Calculated properties

DFT (r2SCAN) run on Al2S3 [Pbcn], lattice fixed to that of Ga2S3 finished: lowest optical-branch frequency at the BZ center (negative for an imaginary mode) = 110.4 1/cm
hybrid DFT (HSE06) run on LaScGa2 [P4/mmm] finished: V/N = 22.6 A^3/atom
PET-OMAD-S (machine-learned potential) run on Ru2PtAl3 [Cmmm] finished: formation energy = -0.86 eV/atom
DFT (r2SCAN) run on V4SiGe3 [R3] finished: ρ_calc = 6.708 g cm⁻³, average nearest-neighbor distance ⟨dNN⟩ = 2.430 Å, lattice parameter a = 6.824 Å, c = 8.280 Å, mean Ge–neighbor distance (13 nearest neighbors) = 2.764 Å, mean Si–neighbor distance (13 nearest neighbors) = 2.755 Å
DFT (r2SCAN) run on NiAu2Ag [Cm] finished: polycrystalline transverse sound velocity = 1.399 km/s, Debye temperature from elastic constants = 188.2 K
PET-OMat-S (machine-learned potential) run on defect chalcopyrite CdGa2Se4 [I-4] finished: formation energy = -0.62 eV/atom
AM05 run on CaAg2SiS4 [I222] (remark: doubtful: it includes the strain energy of another functional's geometry) finished: formation energy = -0.76 eV/atom
PET-MAD-S 1.6 (machine-learned potential) run on TiNb2 [Cmcm] finished: formation energy = 0.05 eV/atom
DFT (PBEsol) run on YInF4 [C2/c], on the lattice of ScInF4 finished: lowest optical-branch frequency at the BZ center (negative for an imaginary mode) = 33.97 1/cm, mean clamped-ion dielectric constant = 3.376, direction-averaged n(0) = 1.837
GW (G0W0@r2SCAN) run on Zn2As2O7 [C2/m], lattice fixed to that of Mn2As2O7 finished: calculated minimum direct band gap = 4.569 eV
r2SCAN+D3(BJ) run on AuAlSe2 [Pccm] finished: average electron effective mass = 0.46 m0
DFT (LDA) run on KScMnCl6 [P312] finished: largest atomic spin magnetic moment = 4.294 Bohr magnetons
DFT (PBEsol) run on Ti2Nb2C3N [Cmmm] finished: lowest optical-branch frequency at the BZ center (negative for an imaginary mode) = 162.9 1/cm
DFT (PBEsol) run on FeGaSi [F-43m], lattice fixed to that of FeGaGe finished: total magnetic moment per atom = 0.00 μ_B/atom
rVV10 run on V2SSeTe2 [R3m], on the lattice of Zr2SSeTe2 finished: calculated Eg = 0.00 eV
DFT (PBEsol) run on NaCaHgSb [F-43m] finished: lowest optical-branch frequency at the BZ center (negative for an imaginary mode) = 56.79 1/cm, average lattice thermal conductivity at room temperature = 0.833 W/m·K, isotopically pure lattice thermal conductivity κ_pure at room temperature, averaged over x, y and z = 0.835 W/m·K
DFT (LDA) run on BaPt4Cd [F-43m] finished: lowest optical-branch frequency at the BZ center (negative for an imaginary mode) = 63.40 1/cm
DFT (r2SCAN) run on Ru2CoAl3 [P4/mmm] finished: single-crystal elastic constant C33 = 353.3 GPa, single-crystal elastic constant C44 = 135.6 GPa, Poisson's ratio νH in the Hill approximation = 0.256, longitudinal sound speed in the polycrystalline material = 7.076 km/s, polycrystalline transverse sound velocity = 4.051 km/s, Debye temperature from elastic constants = 574.8 K
DFT (PBEsol) run on Sc2InAlN4 [P4mm], ε_biax = +2.25% in the (001) plane finished: E_strained − E_unstrained = 11.48 meV atom⁻¹, half-trace of the in-plane stress tensor (compression negative) = 7.264 GPa
rVV10 run on InAlSSe [Pm] finished: directionally averaged hole effective mass (harmonic mean) = 0.288 m0, isotropic shear modulus μ (Hill approximation) = 15.90 GPa, polycrystalline Young's modulus (Hill) = 40.81 GPa, ω_max(Γ) of the simulation cell = 422.2 1/cm, Poisson's ratio νH in the Hill approximation = 0.283
hybrid DFT (HSE06) run on Sr5Se4Te [Immm], +2.4% uniaxial strain along [001] finished: calculated Eg = 2.72 eV
DFT (PBEsol) run on Fr2Na2TeSe [Imma] finished: formation energy = -1.01 eV/atom
DFT (PBEsol) run on Mo2CSi [P63/mmc], lattice fixed to that of Ti2CSi (remark: without LO-TO splitting) finished: top zone-centre optical mode = 611 1/cm
HSEsol run on Ge4As7N [R3], on the lattice of Si4As7N finished: calculated Eg = 0.00 eV
AM05 run on tetragonal perovskite SrNbO3 [I4/mcm] finished: DOS within ~0.2 eV of EF = 0.264 states/eV per atom
BEEF-vdW run on BiSbSTeSe [Cm] finished: calculated Eg = 0.47 eV
DFT (PBEsol) run on δ′-Ti2N [I41/amd], ε_biax = -1% in the (100) plane finished: calculated Eg = 0.00 eV
revTPSS run on In2BNP2 [Cm], -2.25% uniaxial deformation along [001] finished: DOS within ~0.2 eV of EF = 0.039 states/eV per atom
SevenNet-0 (machine-learned potential) run on Rb2YScS4 [P2/m] finished: V/N = 26.4 A^3/atom
DD-r2SCANH run on B8 BaO finished: calculated Eg = 4.54 eV [expt.: BaO (phase not stated): band gap 3.98 eV (2 K, direct, at X)]
DFT (r2SCAN) run on Sc2AlN3 [C2/m] finished: directionally averaged hole effective mass (harmonic mean) = 0.429 m0
hybrid DFT (HSE06) run on Lu2TaNbO8 [I-4] finished: calculated Eg = 5.44 eV